| crystal | symmetry | theory | result |
|---|---|---|---|
| Ge3Pd5 | C2/c | DFT (r2SCAN) | formation energy -0.41 eV/atom |
| NaSr4GaAs2Te3 | P21/c | r²SCAN+rVV10 | bulk modulus 39 GPa |
| Mo2P(010) surface | P21/m | DFT (r2SCAN) | work function 4.06 eV |
| F18Nb3Ni | P-3c1 | r²SCAN+rVV10 | calculated band gap 1.13 eV |